Computed values

At the HSE06 on r²SCAN geometries level, an O atom (bonded to 2 In, 1 Ga and 1 Zn; 2.73 Å from the defect) at an O vacancy (charge 0; the missing O was bonded to 1 In, 2 Ga and 1 Zn; nearest metals Ga at 1.5 Å, Ga at 1.7 Å, Zn at 2.2 Å, In at 2.4 Å and Ga at 3.5 Å) in amorphous InGaZnO4 (remark: such values missed their lab check; a learned potential made the glass) shows a ¹⁷O quadrupolar coupling constant C_Q of -1.84 MHz.